Relaxed structures from a DFT study of these cases:
- HfCl4 adsorbed on a full inhibitor layer of 1-octanethiol (bound by OctSH → C8H17S* + ½ H2; 5.7 per nm²) on bare Ru(0001)
- the reaction [C8H17S]* + HfCl4 → Cl* + [C8H17S]HfCl3 at a full inhibitor layer of 1-octanethiol (bound by OctSH → C8H17S* + ½ H2; 5.7 per nm²) on bare Ru(0001)
- the reaction HfCl4 → HfCl3* + Cl* at a full inhibitor layer of 1-octanethiol (bound by OctSH → C8H17S* + ½ H2; 5.7 per nm²) on bare Ru(0001)
- HfCl4 adsorbed on a full inhibitor layer of 1-octanethiol (bound by OctSH → C8H17S* + ½ H2; 5.7 per nm²), less one molecule per cell, on bare Ru(0001)
- the reaction [C8H17S]* + HfCl4 → Cl* + [C8H17S]HfCl3 at a full inhibitor layer of 1-octanethiol (bound by OctSH → C8H17S* + ½ H2; 5.7 per nm²), less one molecule per cell, on bare Ru(0001)
- the reaction HfCl4 → HfCl3* + Cl* at a full inhibitor layer of 1-octanethiol (bound by OctSH → C8H17S* + ½ H2; 5.7 per nm²), less one molecule per cell, on bare Ru(0001)

They can include metastable forms and reference structures, such as a clean host or a free molecule. Learned potentials proposed many of the starting structures, and made any amorphous part.

A slab (C64H136Ru100S8), relaxed in r2SCAN+rVV10 with the first 50 atoms held:
308
Lattice="13.485 0 0 -6.7425 11.6784 0 0 0 32.5" pbc="T T F"
Ru 0 1.557 6
Ru 2.697 1.557 6
Ru 5.394 1.557 6
Ru 8.091 1.557 6
Ru 10.788 1.557 6
Ru -1.349 3.893 6
Ru 1.348 3.893 6
Ru 4.045 3.893 6
Ru 6.742 3.893 6
Ru 9.439 3.893 6
Ru -2.697 6.229 6
Ru 0 6.229 6
Ru 2.697 6.229 6
Ru 5.394 6.229 6
Ru 8.091 6.229 6
Ru -4.046 8.564 6
Ru -1.349 8.564 6
Ru 1.348 8.564 6
Ru 4.045 8.564 6
Ru 6.742 8.564 6
Ru -5.394 10.9 6
Ru -2.697 10.9 6
Ru 0 10.9 6
Ru 2.697 10.9 6
Ru 5.394 10.9 6
Ru 1.348 0.779 8.126
Ru 4.045 0.779 8.126
Ru 6.742 0.779 8.126
Ru 9.439 0.779 8.126
Ru 12.136 0.779 8.126
Ru 0 3.114 8.126
Ru 2.697 3.114 8.126
Ru 5.394 3.114 8.126
Ru 8.091 3.114 8.126
Ru 10.788 3.114 8.126
Ru -1.349 5.45 8.126
Ru 1.348 5.45 8.126
Ru 4.045 5.45 8.126
Ru 6.742 5.45 8.126
Ru 9.439 5.45 8.126
Ru -2.697 7.786 8.126
Ru 0 7.786 8.126
Ru 2.697 7.786 8.126
Ru 5.394 7.786 8.126
Ru 8.091 7.786 8.126
Ru -4.046 10.121 8.126
Ru -1.349 10.121 8.126
Ru 1.348 10.121 8.126
Ru 4.045 10.121 8.126
Ru 6.742 10.121 8.126
Ru 0.001 1.543 10.248
Ru 2.698 1.555 10.234
Ru 8.087 1.554 10.239
Ru -1.35 3.896 10.243
Ru 4.034 3.885 10.248
Ru 6.751 3.906 10.241
Ru 9.445 3.895 10.236
Ru -2.694 6.223 10.248
Ru 0 6.229 10.238
Ru 5.397 6.233 10.249
Ru 8.096 6.233 10.24
Ru -1.344 8.576 10.248
Ru 4.043 8.569 10.24
Ru -2.7 10.895 10.241
Ru 5.396 10.89 10.232
Ru 5.405 1.545 10.252
Ru 10.79 1.549 10.252
Ru 1.362 3.889 10.261
Ru 2.691 6.239 10.25
Ru -4.049 8.568 10.252
Ru 1.358 8.568 10.257
Ru 6.739 8.561 10.25
Ru -5.402 10.893 10.255
Ru -0.006 10.899 10.264
Ru 2.698 10.902 10.253
Ru 1.345 0.729 12.346
Ru 4.058 0.762 12.304
Ru 6.732 0.796 12.335
Ru 9.445 0.764 12.322
Ru 12.148 0.77 12.329
Ru -0.019 3.076 12.295
Ru 2.691 3.11 12.338
Ru 5.381 3.123 12.295
Ru 8.111 3.127 12.275
Ru 10.791 3.134 12.311
Ru -1.351 5.437 12.312
Ru 1.388 5.425 12.326
Ru 4.058 5.41 12.29
Ru 9.436 5.448 12.325
Ru 6.72 5.471 12.33
Ru -2.72 7.799 12.313
Ru 0.002 7.75 12.308
Ru 2.717 7.793 12.334
Ru 5.421 7.798 12.324
Ru 8.083 7.818 12.341
Ru -4.05 10.114 12.293
Ru 1.302 10.12 12.348
Ru 6.778 10.139 12.286
Ru 4.049 10.151 12.314
Ru -1.334 10.12 12.364
S 8.091 1.689 14.04
S -0.012 6.168 14.019
S 9.431 7.009 14.031
S 4.118 8.649 14.037
S 2.728 1.417 14.061
S -1.257 2.266 14.088
S 5.374 4.703 14.09
S -0.039 9.74 14.291
H 6.253 0.226 15.353
H 7.329 3.444 15.424
H 4.25 6.346 15.415
H 0.094 0.948 15.527
H 9.802 3.609 15.58
H 6.167 10.16 15.607
H -3.099 11.515 15.602
C -0.609 1.757 15.74
C 7.931 2.564 15.658
C 4.658 5.365 15.666
H -0.917 7.49 15.735
C -0.206 10.915 15.718
C 3.079 0.757 15.766
C -0.273 6.607 15.78
C -3.907 6.868 15.848
C 4.238 9.224 15.792
H 3.642 10.138 15.815
H 0.876 3.292 15.87
H 3.834 4.696 15.925
H 1.584 7.647 15.947
H -3.145 6.098 16.003
H -2.676 8.619 16.013
H 1.831 11.503 16.013
H 4.759 2.055 16.059
H 2.113 0.507 16.214
H -0.819 5.776 16.234
H 8.62 6.48 16.203
H 12.022 1.349 16.29
H 7.362 1.908 16.319
C 9.267 2.938 16.262
H 6.583 5.992 16.309
H 6.221 8.535 16.274
C 5.65 9.472 16.288
H -1.043 10.503 16.294
H 9.888 2.04 16.364
H 3.738 8.462 16.396
C 0.033 2.92 16.466
H -0.692 3.739 16.524
C 1.009 6.913 16.523
C -3.528 8.166 16.535
H -4.353 8.884 16.463
C 1.067 10.927 16.548
C 3.838 1.777 16.588
H 1.625 6.009 16.595
H 1.455 9.904 16.616
H 3.238 2.691 16.659
C 5.735 5.431 16.722
H 6.104 4.421 16.929
H 8.508 4.524 17.504
C 9.065 3.589 17.626
C 5.589 10.045 17.707
H 5.134 11.043 17.672
H 1.19 1.714 17.835
H -2.506 4.566 17.806
H 4.94 7.094 17.849
H 0.122 8.389 17.806
H 4.783 0.376 17.932
H 7.104 0.763 17.93
C 0.484 2.552 17.875
C 0.688 7.455 17.913
H -5.856 10.744 17.876
C 4.165 1.279 17.993
C 5.301 6.074 18.03
H -2.419 7.086 18.024
C -3.175 7.883 17.992
C 0.878 11.474 17.961
H 2.004 4.071 18.069
H 9.597 0.622 18.152
H 8.43 2.939 18.245
H 5.814 2.619 18.344
H 2.592 8.39 18.272
H 4.904 9.43 18.309
H -1.772 9.49 18.279
C 10.356 3.869 18.381
H 0.016 6.756 18.431
C 6.923 10.117 18.438
H 3.238 0.975 18.5
H -0.379 2.19 18.45
H 10.937 2.941 18.464
H 4.455 5.52 18.457
H -4.057 7.475 18.505
H 7.368 9.112 18.47
H 0.211 10.806 18.522
C 1.123 3.717 18.621
H 0.419 4.56 18.641
H 7.297 6.64 18.574
C 2.187 11.641 18.723
C 4.874 2.332 18.836
C 1.911 7.698 18.783
C -2.657 9.076 18.779
H -3.407 9.875 18.781
H 2.701 10.675 18.788
H 4.262 3.243 18.865
H 2.465 6.759 18.902
C 6.452 6.099 19.024
H 6.806 5.074 19.185
H 9.529 5.37 19.679
H 13.198 0.012 19.839
C 10.1 4.438 19.769
C 6.782 10.644 19.866
H 8.21 1.497 20.046
H 2.213 2.505 20.019
C 1.516 3.352 20.043
H -1.482 5.411 20.03
H 1.027 9.21 20.03
C 8.735 0.536 20.12
H 5.795 0.976 20.227
H 5.783 7.762 20.215
H -1.533 7.897 20.176
C 1.564 8.261 20.153
C -2.302 8.681 20.206
H -4.632 11.11 20.221
H 10.692 1.408 20.33
C 5.169 1.875 20.257
H 9.456 3.744 20.327
H 3.034 4.859 20.332
C 6.112 6.726 20.363
H 5.98 10.088 20.371
H 3.497 9.128 20.524
H 0.628 2.99 20.574
H 6.797 3.235 20.639
H -1.537 3.77 20.645
C -2.119 4.699 20.572
H -5.084 9.458 20.589
H -0.933 10.287 20.64
H 4.232 1.57 20.742
H 0.862 7.583 20.658
H -3.18 8.215 20.675
C -5.42 10.497 20.677
H 1.325 11.556 20.693
C 2.13 4.494 20.84
H 5.256 6.198 20.802
C 10.03 0.737 20.895
H 1.431 5.34 20.855
H 8.131 7.231 20.897
C 2.78 8.476 21.041
H 3.824 11.462 20.974
C 5.85 2.937 21.11
H 5.23 3.844 21.13
C -1.819 9.82 21.089
H -2.583 10.605 21.132
H 3.295 7.52 21.187
C 7.279 6.693 21.337
H 7.617 5.658 21.468
H 0.327 1.148 21.885
H -2.968 6.168 21.886
C -2.397 5.237 21.969
H 2.077 1.157 22.07
H 9.236 2.246 22.198
H 1.934 10.042 22.239
C -5.539 10.86 22.156
C 9.803 1.312 22.288
H 3.214 3.29 22.252
C 2.48 4.103 22.271
H -0.466 6.176 22.254
C 1.158 0.679 22.413
C 2.439 9.083 22.395
H 6.769 1.588 22.498
H 11.734 2.269 22.507
C 6.123 2.472 22.533
H 10.439 4.531 22.503
H 6.562 8.311 22.544
H -0.695 8.599 22.451
C -1.484 9.358 22.502
H 3.932 5.671 22.645
H 7.051 10.385 22.574
C 6.95 7.299 22.692
H -4.689 10.43 22.698
H 1.59 3.691 22.757
C -1.129 5.477 22.774
H 4.411 9.895 22.774
H 9.165 0.628 22.861
H -0.575 4.546 22.917
H 1.711 8.441 22.907
H -2.359 8.854 22.931
C 11.094 1.568 23.05
H 5.183 2.138 22.989
H 7.717 3.872 22.988
H -0.159 10.992 23.014
C 3.021 5.264 23.093
H 2.292 6.077 23.148
H 11.662 0.644 23.184
H 6.133 6.731 23.152
H -4.519 7.908 23.19
C 3.661 9.28 23.28
C 6.761 3.543 23.405
C -1.046 10.494 23.413
H 1.04 0.903 23.476
H 6.116 4.422 23.478
H 4.131 8.322 23.515
H -1.832 11.249 23.501
C 8.146 7.335 23.632
H -1.344 5.895 23.759
H 8.52 6.327 23.829
H 10.905 1.99 24.039
H 3.262 4.959 24.114
H 3.407 9.771 24.221
H 6.949 3.18 24.418
H -0.805 10.139 24.417
H 7.897 7.795 24.59

A slab (C64H136Ru100S8), relaxed in r2SCAN+rVV10 with the first 50 atoms held:
308
Lattice="13.485 0 0 -6.7425 11.6784 0 0 0 32.5" pbc="T T F"
Ru 0 1.557 6
Ru 2.697 1.557 6
Ru 5.394 1.557 6
Ru 8.091 1.557 6
Ru 10.788 1.557 6
Ru -1.349 3.893 6
Ru 1.348 3.893 6
Ru 4.045 3.893 6
Ru 6.742 3.893 6
Ru 9.439 3.893 6
Ru -2.697 6.229 6
Ru 0 6.229 6
Ru 2.697 6.229 6
Ru 5.394 6.229 6
Ru 8.091 6.229 6
Ru -4.046 8.564 6
Ru -1.349 8.564 6
Ru 1.348 8.564 6
Ru 4.045 8.564 6
Ru 6.742 8.564 6
Ru -5.394 10.9 6
Ru -2.697 10.9 6
Ru 0 10.9 6
Ru 2.697 10.9 6
Ru 5.394 10.9 6
Ru 1.348 0.779 8.126
Ru 4.045 0.779 8.126
Ru 6.742 0.779 8.126
Ru 9.439 0.779 8.126
Ru 12.136 0.779 8.126
Ru 0 3.114 8.126
Ru 2.697 3.114 8.126
Ru 5.394 3.114 8.126
Ru 8.091 3.114 8.126
Ru 10.788 3.114 8.126
Ru -1.349 5.45 8.126
Ru 1.348 5.45 8.126
Ru 4.045 5.45 8.126
Ru 6.742 5.45 8.126
Ru 9.439 5.45 8.126
Ru -2.697 7.786 8.126
Ru 0 7.786 8.126
Ru 2.697 7.786 8.126
Ru 5.394 7.786 8.126
Ru 8.091 7.786 8.126
Ru -4.046 10.121 8.126
Ru -1.349 10.121 8.126
Ru 1.348 10.121 8.126
Ru 4.045 10.121 8.126
Ru 6.742 10.121 8.126
Ru -0.004 1.549 10.245
Ru 5.404 1.546 10.236
Ru 2.696 1.559 10.235
Ru 8.088 1.558 10.237
Ru -1.35 3.902 10.245
Ru 4.035 3.887 10.244
Ru 6.754 3.901 10.242
Ru 9.444 3.893 10.237
Ru 0.002 6.237 10.242
Ru 5.399 6.233 10.244
Ru 8.094 6.233 10.245
Ru 4.044 8.568 10.242
Ru -5.406 10.895 10.25
Ru -2.707 10.904 10.23
Ru -0.007 10.904 10.236
Ru 2.708 10.911 10.241
Ru 5.398 10.892 10.232
Ru 10.791 1.553 10.253
Ru 1.361 3.891 10.261
Ru -2.69 6.231 10.252
Ru 2.686 6.248 10.262
Ru -4.048 8.572 10.253
Ru -1.332 8.561 10.267
Ru 1.35 8.55 10.277
Ru 6.743 8.562 10.252
Ru 1.348 0.735 12.337
Ru 4.047 0.774 12.295
Ru 6.724 0.8 12.329
Ru 9.45 0.763 12.321
Ru 12.145 0.784 12.328
Ru -0.014 3.075 12.302
Ru 2.687 3.12 12.329
Ru 5.383 3.133 12.289
Ru 8.112 3.12 12.296
Ru 10.792 3.142 12.306
Ru -1.371 5.43 12.314
Ru 1.394 5.418 12.331
Ru 4.05 5.423 12.3
Ru 6.741 5.458 12.327
Ru 9.434 5.454 12.319
Ru -2.735 7.797 12.328
Ru 5.423 7.801 12.318
Ru 8.081 7.821 12.342
Ru -4.053 10.122 12.283
Ru -1.367 10.14 12.317
Ru 1.348 10.139 12.29
Ru 4.06 10.149 12.313
Ru 6.779 10.142 12.286
Ru 2.744 7.791 12.35
Ru 0.005 7.811 12.558
S 8.062 1.629 14.041
S -0.011 6.027 14.011
S 9.425 6.98 14.047
S 2.707 1.314 14.1
S -1.242 2.263 14.117
S 5.331 4.637 14.051
S 4.201 8.674 14.069
S -0.001 9.625 14.051
H -3.258 11.068 15.328
H 0.038 0.75 15.441
C 3.026 0.329 15.649
H 7.275 3.252 15.587
H 6.541 9.997 15.554
C -0.607 1.586 15.72
C 7.869 2.347 15.735
H 9.773 3.326 15.715
H -0.634 11.119 15.746
H 3.765 4.518 15.849
C 4.857 4.513 15.828
H -3.082 5.797 15.841
C -0.139 6.339 15.819
C 9.648 6.589 15.826
C 4.528 9.263 15.802
C -0.102 10.166 15.812
H 4.049 10.243 15.846
H 1.86 11.006 15.844
H 1.844 7.153 15.94
H -0.729 7.252 15.905
H 4.846 1.374 16.001
H 0.993 2.985 15.956
H 2.055 0.12 16.104
H -2.565 8.275 16.142
H 12.001 1.199 16.248
H 5.207 3.534 16.156
H -0.721 5.506 16.222
H 6.48 5.842 16.24
H 8.697 6.169 16.166
H 6.452 8.364 16.193
C 5.98 9.351 16.241
H 7.295 1.626 16.324
H -0.736 9.45 16.341
H 9.791 1.73 16.443
C 9.206 2.655 16.371
C 3.914 1.164 16.543
C 0.123 2.638 16.529
H 1.711 5.491 16.493
C 1.205 6.463 16.506
H 3.974 8.579 16.452
H 1.78 9.363 16.455
C 1.258 10.325 16.457
H 4.904 6.538 16.556
C -3.409 7.789 16.646
H 3.43 2.136 16.694
H -0.534 3.506 16.66
C 5.488 5.617 16.653
H -4.212 8.533 16.671
H 8.534 4.239 17.674
C 6.001 9.903 17.672
H 5.615 10.931 17.659
H 1.17 1.233 17.794
C 9.041 3.268 17.758
H -1.938 11.316 17.796
H 7.359 0.137 17.877
C 4.228 0.563 17.906
C 0.549 2.131 17.902
H 11.017 4.108 17.91
C 1.021 6.949 17.939
H 0.548 7.939 17.923
H -5.404 10.478 17.866
C 1.141 10.852 17.885
H 9.87 0.002 17.996
H -2.299 6.535 17.995
C 5.641 5.213 18.113
C -3.016 7.366 18.058
H 5.906 1.865 18.244
H 2.209 3.477 18.165
H 6.196 4.269 18.16
H 3.045 7.633 18.198
H 5.28 9.33 18.273
H 3.294 0.282 18.409
H 8.379 2.631 18.362
H 7.311 6.516 18.439
H -1.52 8.874 18.387
C 7.334 9.89 18.413
H -0.341 1.816 18.464
H 10.877 2.475 18.532
C 10.362 3.444 18.49
H 0.311 6.29 18.459
H 7.723 8.866 18.462
H 0.507 10.177 18.477
H 4.659 5.006 18.555
H -3.896 6.962 18.574
H 2.998 10.053 18.632
C 2.481 11.02 18.589
C 1.305 3.175 18.712
C 2.31 7.023 18.74
C 4.991 1.559 18.77
H 0.688 4.079 18.798
H 2.747 6.02 18.819
H 4.392 2.473 18.868
C 6.37 6.255 18.945
C -2.403 8.474 18.9
H 5.782 7.18 18.985
H -3.106 9.31 18.987
C 7.165 10.441 19.828
H 6.78 11.467 19.768
H 8.571 0.88 19.942
C 10.204 3.988 19.903
H 9.729 4.977 19.866
H 2.307 1.793 20.027
H 1.641 8.593 20.045
C 2.334 11.585 19.996
H 5.986 0.155 20.062
C 1.689 2.698 20.105
H -1.28 4.75 20.109
C 2.104 7.601 20.132
H 11.072 0.702 20.153
C 5.355 1.047 20.152
H -1.311 7.137 20.181
H -4.277 11.02 20.215
H 7.279 4.858 20.298
C -1.998 7.988 20.285
H 6.381 9.862 20.335
H 3.339 4.053 20.391
C 6.679 5.774 20.354
H 4.114 8.321 20.382
H 6.969 2.433 20.477
H 9.514 3.341 20.461
H 0.781 2.397 20.645
H -0.468 9.457 20.637
H 1.667 10.936 20.58
C 10.394 0.069 20.741
H 4.444 0.718 20.669
H -1.48 3.101 20.666
C -1.964 4.087 20.657
H 1.38 6.981 20.679
H 8.333 7.103 20.679
C -5.069 10.434 20.697
H -2.885 7.593 20.8
H -4.681 9.411 20.783
H 4.15 10.773 20.824
C 2.426 3.749 20.922
H 5.745 5.49 20.855
C 3.386 7.716 20.941
C 6.066 2.09 21.001
H 1.805 4.652 20.992
H 5.429 2.978 21.098
H 3.839 6.722 21.05
C 7.411 6.805 21.197
C -1.349 9.053 21.154
H 6.803 7.716 21.275
H -2.038 9.896 21.277
H 1.007 0.33 21.995
H 9.721 1.646 22.029
C 10.216 0.674 22.128
C -2.113 4.589 22.086
H -2.593 5.575 22.073
C -5.332 10.995 22.09
H 2.724 9.324 22.197
H 7.112 0.716 22.27
H 12.231 1.45 22.311
H 3.456 2.412 22.252
C 2.795 3.282 22.324
H -0.089 5.335 22.289
C 3.176 8.333 22.317
C 6.451 1.582 22.382
H -0.212 7.714 22.387
H 8.388 5.41 22.499
C -0.927 8.532 22.522
H -3.31 11.632 22.543
H 10.691 3.925 22.632
C 7.759 6.302 22.59
H 5.197 9.067 22.577
H 7.364 10.401 22.567
H 9.531 0.047 22.712
H 8.015 3.039 22.737
H 4.38 4.724 22.662
H 1.892 2.933 22.838
C -0.783 4.676 22.82
C 11.527 0.839 22.882
H 5.555 1.212 22.895
H -0.312 3.692 22.889
H -4.098 7.682 22.941
H 2.447 7.735 22.875
H 0.557 10.057 22.924
H -1.796 8.091 23.026
C -4.1 11.019 22.983
C 3.464 4.374 23.147
H 6.843 5.975 23.096
C 4.468 8.452 23.113
H -3.695 10.014 23.126
H 5.26 11.551 23.057
C 7.127 2.643 23.237
H 2.802 5.238 23.259
H 4.921 7.47 23.271
H 6.456 3.485 23.421
C 8.469 7.35 23.433
C -0.315 9.609 23.406
H 7.839 8.231 23.577
H -1.031 10.411 23.599
H -0.9 5.064 23.833
H 11.378 1.321 23.851
H -4.327 11.431 23.969
H 3.731 4.025 24.147
H 4.302 8.908 24.091
H 7.441 2.245 24.205
H 8.741 6.966 24.419
H 0.008 9.206 24.368

A slab (C64Cl4H136HfRu100S8), relaxed in r2SCAN+rVV10 with the first 50 atoms held:
313
Lattice="13.485 0 0 -6.7425 11.6784 0 0 0 35" pbc="T T F"
Ru 0 1.557 6
Ru 2.697 1.557 6
Ru 5.394 1.557 6
Ru 8.091 1.557 6
Ru 10.788 1.557 6
Ru -1.349 3.893 6
Ru 1.348 3.893 6
Ru 4.045 3.893 6
Ru 6.742 3.893 6
Ru 9.439 3.893 6
Ru -2.697 6.229 6
Ru 0 6.229 6
Ru 2.697 6.229 6
Ru 5.394 6.229 6
Ru 8.091 6.229 6
Ru -4.046 8.564 6
Ru -1.349 8.564 6
Ru 1.348 8.564 6
Ru 4.045 8.564 6
Ru 6.742 8.564 6
Ru -5.394 10.9 6
Ru -2.697 10.9 6
Ru 0 10.9 6
Ru 2.697 10.9 6
Ru 5.394 10.9 6
Ru 1.348 0.779 8.126
Ru 4.045 0.779 8.126
Ru 6.742 0.779 8.126
Ru 9.439 0.779 8.126
Ru 12.136 0.779 8.126
Ru 0 3.114 8.126
Ru 2.697 3.114 8.126
Ru 5.394 3.114 8.126
Ru 8.091 3.114 8.126
Ru 10.788 3.114 8.126
Ru -1.349 5.45 8.126
Ru 1.348 5.45 8.126
Ru 4.045 5.45 8.126
Ru 6.742 5.45 8.126
Ru 9.439 5.45 8.126
Ru -2.697 7.786 8.126
Ru 0 7.786 8.126
Ru 2.697 7.786 8.126
Ru 5.394 7.786 8.126
Ru 8.091 7.786 8.126
Ru -4.046 10.121 8.126
Ru -1.349 10.121 8.126
Ru 1.348 10.121 8.126
Ru 4.045 10.121 8.126
Ru 6.742 10.121 8.126
Ru -0.003 1.549 10.233
Ru 2.69 1.572 10.23
Ru 8.087 1.562 10.241
Ru -1.353 3.902 10.25
Ru 4.032 3.889 10.241
Ru 9.435 3.898 10.233
Ru 2.694 6.233 10.245
Ru 8.095 6.213 10.198
Ru -4.033 8.57 10.219
Ru -1.336 8.566 10.249
Ru 4.046 8.572 10.234
Ru 6.743 8.563 10.244
Ru -2.709 10.906 10.239
Ru -0.009 10.904 10.228
Ru 5.389 10.888 10.244
Ru 5.384 1.562 10.272
Ru 10.78 1.56 10.255
Ru 1.38 3.874 10.284
Ru 6.743 3.899 10.263
Ru -2.688 6.224 10.256
Ru 0.001 6.237 10.252
Ru 5.404 6.241 10.252
Ru 1.338 8.553 10.256
Ru -5.394 10.883 10.254
Ru 2.708 10.909 10.258
Ru 8.096 7.766 12.207
Ru 4.071 0.742 12.314
Ru 1.351 0.756 12.264
Ru 6.737 0.799 12.32
Ru 9.434 0.772 12.326
Ru 12.107 0.801 12.299
Ru -0.006 3.08 12.305
Ru 5.415 3.125 12.313
Ru 8.093 3.126 12.302
Ru 10.799 3.122 12.308
Ru -1.362 5.437 12.321
Ru 1.374 5.447 12.312
Ru 4.053 5.461 12.28
Ru 6.768 5.493 12.336
Ru 9.457 5.468 12.325
Ru -2.719 7.739 12.316
Ru 2.717 7.784 12.314
Ru -4.029 10.08 12.347
Ru -1.333 10.136 12.278
Ru 1.328 10.141 12.293
Ru 4.032 10.151 12.325
Ru 6.741 10.157 12.337
Ru 5.391 7.793 12.356
Ru -0.004 7.767 12.492
Ru 2.691 3.14 12.569
S 2.593 1.337 14.031
S 7.938 1.678 14.09
S 12.074 2.316 14.076
S 4.111 4.137 14.113
S 0.08 6.015 14.105
S 3.992 8.54 14.063
S -0.029 9.623 14.07
S -3.699 6.766 14.276
Hf 7.704 8.267 14.677
Cl 6.8 5.868 14.805
Cl 6.559 10.462 14.754
Cl -3.83 9.889 14.851
H 6.715 3.229 15.414
H -0.98 11.313 15.428
H 1.388 7.358 15.522
H -2.185 5.45 15.644
H 2.93 5.546 15.605
C 7.264 2.327 15.69
C 0.426 6.88 15.708
H -0.318 7.671 15.732
C -0.512 10.362 15.694
C 2.071 1.286 15.801
H 10.811 1.34 15.838
C 11.844 1.694 15.793
C 3.412 4.584 15.785
H 1.413 0.417 15.851
H 12.506 0.831 15.867
H 1.474 2.191 15.948
C -3.056 6.066 15.874
C 4.014 8.174 15.899
H 2.635 3.844 15.982
H 4.826 7.452 16.015
H 6.558 1.579 16.061
H 3.073 7.661 16.098
H -1.287 9.707 16.104
H 9.121 3.251 16.197
H 9.605 5.42 16.194
H 1.404 11.192 16.152
H 3.738 0.219 16.607
H 3.95 1.963 16.602
H -0.379 3.24 16.571
H 5.117 9.878 16.575
C 0.675 10.517 16.615
C 8.371 2.614 16.679
H 5.2 5.388 16.668
H -3.492 8.003 16.673
H 1.178 9.551 16.728
H 3.382 10.07 16.721
C 3.22 1.167 16.778
C -1.307 2.726 16.849
H -1.81 7.587 16.756
C 4.2 9.354 16.832
H 8.877 1.678 16.945
H 11.402 3.497 16.89
C 4.434 4.647 16.903
C -2.812 7.178 16.884
H 4.959 3.69 16.989
H 1.145 5.293 17.003
C 0.403 6.096 17.004
Cl 7.443 8.064 17.145
H -0.573 5.628 17.153
H 7.46 4.281 17.697
H 6.527 0.338 17.89
C 7.851 3.287 17.946
H 1.675 7.535 17.969
C 0.262 11.034 17.989
H -0.393 1.269 18.141
H 3.272 5.962 18.147
C 0.688 7.086 18.136
H -0.025 7.916 18.06
C 2.719 1.236 18.219
C -1.133 2.076 18.217
C 3.795 5.003 18.243
H 2.124 2.15 18.348
H 7.003 2.711 18.344
C -3.02 6.81 18.349
H 4.941 7.959 18.283
C 4.328 8.866 18.277
H 2.037 0.398 18.411
H -0.504 10.37 18.413
H 8.963 0.079 18.513
H 11.414 1.598 18.525
H 3.03 4.26 18.508
H 9.458 6.397 18.474
H 9.773 3.97 18.615
H -2.311 6.035 18.668
H 3.35 8.584 18.683
H 5.922 10.224 18.701
H 4.611 1.961 18.934
H 0.245 3.551 18.95
H -3.629 8.784 18.914
C 8.925 3.402 19.017
H -1.897 8.52 19.014
C 1.436 11.127 18.952
H 5.608 5.809 19.072
H 1.881 10.133 19.07
H 4.347 0.252 19.237
C 3.85 1.23 19.241
H 9.313 2.401 19.247
C -2.87 8.054 19.221
C 4.996 9.889 19.185
C -0.686 3.07 19.278
H 4.362 10.776 19.298
H -1.427 3.876 19.361
C 4.817 5.108 19.369
H 5.31 4.139 19.509
C 0.635 6.534 19.552
H 1.364 5.725 19.67
H -0.349 6.091 19.745
H 8.045 5.053 20.086
H 7.359 0.994 20.209
C 8.449 4.056 20.306
C 1.057 11.672 20.32
H 1.901 8.065 20.379
H 0.192 8.445 20.429
H 5.958 8.415 20.397
H 3.741 6.548 20.548
C 5.344 9.313 20.55
H 0.259 1.626 20.561
C -0.47 2.441 20.646
H 2.863 2.535 20.629
C 0.912 7.629 20.576
C 3.388 1.57 20.651
H 7.613 3.477 20.722
C 4.208 5.564 20.689
C -2.976 7.805 20.718
H 9.775 0.679 20.834
H 0.27 11.043 20.758
H 10.372 4.776 20.93
H 6.959 10.687 20.885
H 2.647 0.832 20.988
H 12.08 1.974 20.984
H 3.396 4.88 20.975
H -2.24 7.045 21.014
H -3.962 7.383 20.953
H 4.431 8.976 21.062
H -1.787 9.516 21.247
C 8.981 0.06 21.277
H 5.315 2.302 21.262
C 9.556 4.171 21.344
H -3.515 9.81 21.306
H 0.938 3.907 21.351
C 6.101 10.286 21.442
H 2.67 10.735 21.389
H 9.984 3.176 21.531
H 6.051 6.296 21.524
C -2.744 9.064 21.545
C 4.528 1.644 21.657
C 0.004 3.44 21.692
H 5.464 11.148 21.677
H 4.99 0.654 21.763
H -0.725 4.256 21.775
C 5.219 5.646 21.824
H 5.659 4.655 21.993
C 0.857 7.168 22.024
H 1.579 6.357 22.18
H -0.13 6.738 22.238
H 8.192 1.614 22.532
H 8.649 5.756 22.479
H 7.256 8.808 22.481
C 8.624 0.613 22.649
C 9.106 4.777 22.666
C 6.6 9.652 22.733
H 2.139 8.707 22.8
H 0.436 9.116 22.818
H 3.654 3.154 22.902
H 0.959 2.006 22.969
C 4.095 2.157 23.023
H 4.202 7.161 22.955
C 1.142 8.297 23.005
C -2.724 8.812 23.047
C 0.229 2.818 23.062
H 8.314 4.154 23.1
C 4.626 6.164 23.128
H -5.305 11.089 23.079
H 1.093 11.671 23.093
H 10.614 1.298 23.159
H -2.447 5.565 23.247
H -2.009 8.009 23.261
H 5.752 9.223 23.281
H 3.293 1.521 23.415
H -0.703 2.347 23.4
H 3.784 5.525 23.422
H -3.704 8.437 23.366
C 9.824 0.67 23.583
H 6.052 2.844 23.647
H -1.351 10.4 23.58
C -6.14 10.637 23.622
C 10.252 4.923 23.657
H -3.047 10.867 23.667
H 3.505 11.352 23.737
H 1.641 4.291 23.79
H 10.704 3.951 23.877
C -2.349 10.047 23.853
H 6.687 11.449 23.941
C 5.24 2.216 24.023
H 6.486 6.865 23.992
C 0.702 3.824 24.101
H 5.653 1.221 24.203
H -0.031 4.623 24.235
C 5.644 6.221 24.258
H 6.045 5.228 24.472
C 1.054 7.861 24.46
H -5.735 10.158 24.516
H 9.562 1.079 24.561
H 9.923 5.362 24.601
H 1.775 7.066 24.671
H 0.059 7.471 24.691
H -2.349 9.847 24.927
H 4.918 2.625 24.983
H 0.87 3.355 25.072
H 1.255 8.688 25.143
H 5.204 6.61 25.179
